First-principles data

According to HSE06, a lithium-on-strontium substitution in SrSnSi3O9 (space group P-6c2, #188) (remark: further charges may be stable) has an acceptor ionization energy (0/-) of 0.76 eV and a (0/-) thermodynamic transition level below the conduction band edge of 4.97 eV.
According to r2SCAN with HSE06 band edges, C on O's site in RbZn2(HPO4)(PO4) (space group P-1) (site 2i at 0.43 0.7 0.55) has a (-/2-) thermodynamic transition level above the valence band edge of 4.76 eV and a (-/2-) thermodynamic transition level below the conduction band edge of 1.20 eV.
According to r2SCAN with HSE06 band edges, a potassium-on-barium substitution in Ba2Bi2O7 (space group Imma, #74) (Wyckoff 4c, x = 0.25, y = 0.25, z = 0.25) (remark: further charges may be stable) has a (+/-) thermodynamic transition level above the valence band edge of 0.58 eV and a (+/-) thermodynamic transition level below the conduction band edge of 0.85 eV.
At the HSE06 level, a bromine-on-tellurium substitution paired with a cadmium vacancy in cadmium telluride shows a (+/-) thermodynamic transition level above the valence band edge of 0.32 eV and a (+/-) thermodynamic transition level below the conduction band edge of 1.20 eV.
According to r2SCAN with HSE06 band edges, a lithium-on-strontium substitution in Sr2Bi2O5 (space group P21/m, #11) (atomic position 2e: 0.11, 0.25, 0.15) (remark: further charges may be stable) has an acceptor ionization energy (0/-) of 1.30 eV and a (0/-) thermodynamic transition level below the conduction band edge of 1.92 eV.
At the HSE06 level, a copper vacancy in stannite CuZn2GaSe4 shows an acceptor ionization energy (0/-) of 0.06 eV and a (0/-) thermodynamic transition level below the conduction band edge of 1.74 eV.
According to r2SCAN+rVV10 with HSE06 band edges, a cadmium self-interstitial in HgCd2S3 (space group Cc, #9) (remark: further charges may be stable) has a (2+/+) thermodynamic transition level above the valence band edge of 1.48 eV, a (2+/+) thermodynamic transition level below the conduction band edge of 0.05 eV, a (+/0) thermodynamic transition level above the valence band edge of 1.51 eV and a donor ionization energy (+/0) of 0.01 eV.
According to DD-RSH-CAM, a nitrogen self-interstitial in sinoite (disilicon dinitride oxide) has a (+/0) thermodynamic transition level above the valence band edge of 1.92 eV, a donor ionization energy (+/0) of 6.21 eV, an acceptor ionization energy (0/-) of 4.54 eV, a (0/-) thermodynamic transition level below the conduction band edge of 3.60 eV, a (-/3-) thermodynamic transition level above the valence band edge of 5.70 eV and a (-/3-) thermodynamic transition level below the conduction band edge of 2.43 eV.
At the HSE06 level, a molybdenum-on-vanadium substitution in brannerite-type zinc metavanadate (space group C2/m, #12) (remark: further charges may be stable) shows a (+/0) thermodynamic transition level above the valence band edge of 2.86 eV and a donor ionization energy (+/0) of 1.13 eV.
According to PBE0, a calcium-on-zirconium substitution paired with a magnesium-on-zirconium substitution in m-zirconium dioxide (remark: the host may rearrange around Ca_Zr–Mg_Zr(0); the host may rearrange around Ca_Zr–Mg_Zr(-1)) has an acceptor ionization energy (0/-) of 1.65 eV.
At the r2SCAN with HSE06 band edges level, a calcium vacancy in calcium hafnium sulfide (space group Pnma, #62) (remark: further charges may be stable) shows a (4+/2+) thermodynamic transition level above the valence band edge of 0.08 eV, a (4+/2+) thermodynamic transition level below the conduction band edge of 2.26 eV, a (2+/2-) thermodynamic transition level above the valence band edge of 0.68 eV and a (2+/2-) thermodynamic transition level below the conduction band edge of 1.66 eV.
At the HSE06 level, Si on Ga's site in InGa2As3 (space group Cc) (site 4a at 0.0 0.42 -0.0) shows a (+/0) thermodynamic transition level above the valence band edge of 1.01 eV and a donor ionization energy (+/0) of 0.00 eV.